Calculated properties

When the aqueous conversion of [Al(C4H3O6)(H2O)3] (octahedral, singlet, ligand bound by 1 alcohol O and 2 carboxyl O, protonated at alcohol O) to [Al(C4H4O6)(OH)(H2O)3] (octahedral, singlet, ligand bound by 1 alcohol O and 1 carboxyl O, protonated at alcohol O and carboxyl O) (balanced by liquid water; ligand, in any protonation state: L-tartrate) is calculated with LC-ωPBE-D3(BJ)/SMD//B3LYP-D4 with no outer waters (remark: not checked against measurements), the standard Gibbs energy change at 25 °C is 24.9 kJ/mol.
When the aqueous conversion of [NbOF(OH)3(H2O)]⁻ (distorted octahedral, singlet) to [NbO2F(OH)]⁻ (tetrahedral, singlet) (reaction balanced with liquid water) is calculated with LC-ωPBE-D3(BJ)/SMD//B3LYP-D4 with no outer waters (remark: not checked against measurements), the standard Gibbs energy change at 25 °C is 15.0 kJ/mol.
When the aqueous conversion of [Si(C3H2O4)2(OH)(H2O)]⁻ (octahedral, singlet, ligand bound by 4 carboxyl O) to [Si(C3H2O4)(C3H3O4)(OH)2]⁻ (trigonal bipyramidal, singlet, ligand bound by 3 carboxyl O, protonated at carboxyl O) (balanced by liquid water; ligand, in any protonation state: malonate) is calculated with r2SCAN-D4/SMD//B3LYP-D4 with no outer waters (remark: not checked against measurements), the standard Gibbs energy change at 25 °C is -16.5 kJ/mol.
We ran r2SCAN-D4/SMD//B3LYP-D4 with no outer waters on the aqueous conversion of [TiO(C2H6O7P2)(H2O)3] (distorted octahedral, singlet, ligand bound by 2 phosphoryl O, protonated at alcohol O and phosphoryl O ×2) to [Ti(C2H6O7P2)(OH)2(H2O)2] (octahedral, singlet, ligand bound by 2 phosphoryl O, protonated at alcohol O and phosphoryl O ×2) (balanced by liquid water; ligand, in any protonation state: 1-hydroxyethane-1,1-diphosphonate) (remark: not checked against measurements) and found that its standard Gibbs energy change at 25 °C is 0.7 kJ/mol.
When the formation of trigonal bipyramidal [WO2Cl(OH)(H2O)] (singlet) from distorted octahedral [WO2Cl(OH)(H2O)2] (singlet) in water (reaction balanced with liquid water) is calculated with LC-ωPBE-D3(BJ)/SMD//B3LYP-D4 with no outer waters (remark: not checked against measurements), the standard Gibbs energy change at 25 °C is 18.5 kJ/mol.
When the aqueous conversion of [Ge(H2PO4)(OH)3(H2O)] (trigonal bipyramidal, singlet, ligand bound by 1 phosphoryl O, protonated at phosphoryl O ×2) to [Ge(H2PO4)(OH)3(H2O)2] (octahedral, singlet, ligand bound by 1 phosphoryl O, protonated at phosphoryl O ×2) (balanced by liquid water; ligand, in any protonation state: phosphate) is calculated with PBE0-D3(BJ)/SMD//B3LYP-D4 with no outer waters (remark: not checked against measurements), the standard Gibbs energy change at 25 °C is 29.1 kJ/mol.
When the aqueous conversion of [Cd(NH2OH)(H2O)5]²⁺ (octahedral, singlet, ligand bound by 1 amine N, protonated at O on N) to [Cd(NH2OH)(H2O)4]²⁺ (trigonal bipyramidal, singlet, ligand bound by 1 amine N, protonated at O on N) (balanced by liquid water; ligand, in any protonation state: hydroxylamine) is calculated with ωB97M-V/SMD//B3LYP-D4 with no outer waters (remark: not checked against measurements), the standard Gibbs energy change at 25 °C is 11.5 kJ/mol.
When the aqueous conversion of [NbO(O2)(OH)2(H2O)2]⁻ (distorted pentagonal bipyramidal, singlet, ligand bound by 2 O) to [NbO(O2)(OH)2]⁻ (trigonal bipyramidal, singlet, ligand bound by 2 O) (balanced by liquid water; ligand, in any protonation state: peroxide) is calculated with ωB97M-V/SMD//B3LYP-D4 with no outer waters (remark: not checked against measurements), the standard Gibbs energy change at 25 °C is -14.9 kJ/mol.
We ran LC-ωPBE-D3(BJ)/SMD//B3LYP-D4 with no outer waters on the aqueous conversion of [Zn(C5H7O2)(OH)(H2O)3] (octahedral, singlet, ligand bound by 2 carbonyl O) to [Zn(C5H7O2)(OH)(H2O)2] (trigonal bipyramidal, singlet, ligand bound by 2 carbonyl O) (balanced by liquid water; ligand, in any protonation state: acetylacetonate) (remark: not checked against measurements) and found that its standard Gibbs energy change at 25 °C is -11.4 kJ/mol.
When the aqueous conversion of [Bi(C3H4N2)(H2O)7]³⁺ (dodecahedral, singlet, ligand bound by 1 ring N, protonated at ring N) to [Bi(C3H4N2)(H2O)6]³⁺ (pentagonal bipyramidal, singlet, ligand bound by 1 ring N, protonated at ring N) (balanced by liquid water; ligand, in any protonation state: imidazole) is calculated with PBE0-D3(BJ)/SMD//B3LYP-D4 with no outer waters (remark: not checked against measurements), the standard Gibbs energy change at 25 °C is 5.4 kJ/mol.
We ran ωB97M-V/SMD//B3LYP-D4 with no outer waters on the aqueous conversion of [Ti(OH)3(H2O)3] (octahedral, doublet) to [Ti(OH)3(H2O)] (tetrahedral, doublet) (reaction balanced with liquid water) (remark: not checked against measurements) and found that its standard Gibbs energy change at 25 °C is 20.3 kJ/mol.
When the aqueous conversion of [Ru(C3H5O3)(H2O)4]²⁺ (octahedral, doublet, ligand bound by 1 alcohol OH and 1 carboxyl O, protonated at coordinated alcohol O) to [Ru(C3H5O3)(H2O)5]²⁺ (octahedral, doublet, ligand bound by 1 alcohol O, protonated at carboxyl O) (balanced by liquid water; ligand, in any protonation state: L-lactate) is calculated with PBE0-D3(BJ)/SMD//B3LYP-D4 with no outer waters (remark: not checked against measurements), the standard Gibbs energy change at 25 °C is 8.6 kJ/mol.
When the aqueous conversion of [Fe(C2H5NO2)(OH)(H2O)4]²⁺ (octahedral, sextet, ligand bound by 1 carboxyl O, protonated at amine N) to [Fe(C2H4NO2)(H2O)4]²⁺ (octahedral, sextet, ligand bound by 1 amine N and 1 carboxyl O) (balanced by liquid water; ligand, in any protonation state: glycinate) is calculated with LC-ωPBE-D3(BJ)/SMD//B3LYP-D4 with no outer waters (remark: not checked against measurements), the standard Gibbs energy change at 25 °C is 7.9 kJ/mol.
When the aqueous conversion of [Ag(C2H8N2)(H2O)2]⁺ (roughly tetrahedral, singlet, ligand bound by 2 amine N) to [Ag(C2H8N2)(H2O)]⁺ (trigonal planar, singlet, ligand bound by 2 amine N) (balanced by liquid water; ligand, in any protonation state: ethylenediamine) is calculated with PBE0-D3(BJ)/SMD//B3LYP-D4 with no outer waters (remark: not checked against measurements), the standard Gibbs energy change at 25 °C is -9.0 kJ/mol.
We ran LC-ωPBE-D3(BJ)/SMD//B3LYP-D4 with no outer waters on the aqueous conversion of [Cr(C2H4O7P2)(H2O)4]⁻ (octahedral, quartet, ligand bound by 2 phosphoryl O, protonated at alcohol O) to [Cr(C2H4O7P2)(H2O)3]⁻ (octahedral, quartet, ligand bound by 1 alcohol O and 2 phosphoryl O, protonated at phosphoryl O) (balanced by liquid water; ligand, in any protonation state: 1-hydroxyethane-1,1-diphosphonate) (remark: not checked against measurements) and found that its standard Gibbs energy change at 25 °C is 1.8 kJ/mol.
When the aqueous conversion of [Ta(C2H4NO2)(OH)4] (distorted octahedral, singlet, ligand bound by 1 O on N and 1 carbonyl O, protonated at amide N) to [Ta(C2H4NO2)(OH)4(H2O)] (pentagonal bipyramidal, singlet, ligand bound by 1 O on N and 1 carbonyl O, protonated at amide N) (balanced by liquid water; ligand, in any protonation state: acetohydroxamate) is calculated with PBE0-D3(BJ)/SMD//B3LYP-D4 with no outer waters (remark: not checked against measurements), the standard Gibbs energy change at 25 °C is 28.2 kJ/mol.
We ran PBE0-D3(BJ)/SMD//B3LYP-D4 with no outer waters on the aqueous conversion of [Mg(NH2OH)(H2O)5]²⁺ (octahedral, singlet, ligand bound by 1 O on N, protonated at amine N) to [Mg(NH2OH)(H2O)5]²⁺ (octahedral, singlet, ligand bound by 1 amine N, protonated at O on N) (ligand, in any protonation state: hydroxylamine) (remark: not checked against measurements) and found that its standard Gibbs energy change at 25 °C is -2.3 kJ/mol.
We ran PBE0-D3(BJ)/SMD//B3LYP-D4 with no outer waters on the aqueous conversion of [In(C2H3O2)2(H2O)4]⁺ (octahedral, singlet, ligand bound by 2 carboxyl O) to [In(C2H3O2)2(H2O)3]⁺ (pentagonal bipyramidal, singlet, ligand bound by 4 carboxyl O) (balanced by liquid water; ligand, in any protonation state: acetate) (remark: not checked against measurements) and found that its standard Gibbs energy change at 25 °C is -5.8 kJ/mol.
When the aqueous conversion of [Au(C2O4)(H2O)]⁻ (linear, singlet, ligand bound by 1 carboxyl O) to [Au(C2HO4)(OH)]⁻ (linear, singlet, ligand bound by 1 carboxyl O, protonated at carboxyl O) (balanced by liquid water; ligand, in any protonation state: oxalate) is calculated with ωB97M-V/SMD//B3LYP-D4 with 12 explicit outer waters and a learned potential's vibrations (remark: not checked against measurements; unsure by about 10 kJ/mol), the standard Gibbs energy change at 25 °C is 11.0 kJ/mol.
When the aqueous conversion of [Fe(C2H8N2)(H2O)4]²⁺ (octahedral, quintet, ligand bound by 2 amine N) to [Fe(C2H8N2)(H2O)3]²⁺ (trigonal bipyramidal, quintet, ligand bound by 2 amine N) (balanced by liquid water; ligand, in any protonation state: ethylenediamine) is calculated with r2SCAN-D4/SMD//B3LYP-D4 with no outer waters (remark: not checked against measurements), the standard Gibbs energy change at 25 °C is 16.1 kJ/mol.
When the aqueous conversion of [Pb(NH2OH)(H2O)5]²⁺ (distorted pentagonal pyramidal, singlet, ligand bound by 1 O on N, protonated at amine N) to [Pb(NH2OH)(H2O)5]²⁺ (pentagonal pyramidal, singlet, ligand bound by 1 amine N, protonated at O on N) (ligand, in any protonation state: hydroxylamine) is calculated with ωB97M-V/SMD//B3LYP-D4 with no outer waters (remark: not checked against measurements), the standard Gibbs energy change at 25 °C is 4.5 kJ/mol.
When the aqueous conversion of [MoO2Cl2(OH)]²⁻ (trigonal bipyramidal, doublet) to [MoOCl2(OH)3]²⁻ (octahedral, doublet) (reaction balanced with liquid water) is calculated with PBE0-D3(BJ)/SMD//B3LYP-D4 with no outer waters (remark: not checked against measurements), the standard Gibbs energy change at 25 °C is 14.8 kJ/mol.
We ran r2SCAN-D4/SMD//B3LYP-D4 with no outer waters on the aqueous conversion of [WOF(OH)2(H2O)2] (distorted octahedral, doublet) to [WOF(OH)2(H2O)] (trigonal bipyramidal, doublet) (reaction balanced with liquid water) (remark: not checked against measurements) and found that its standard Gibbs energy change at 25 °C is 10.8 kJ/mol.
When the [GaCl2(H2O)4]⁺(aq) → [GaCl2(H2O)3]⁺(aq) step (octahedral → TBP, both in the singlet state) (reaction balanced with liquid water) is calculated with ωB97M-V/SMD//B3LYP-D4 with no outer waters (remark: not checked against measurements), the standard Gibbs energy change at 25 °C is 13.0 kJ/mol.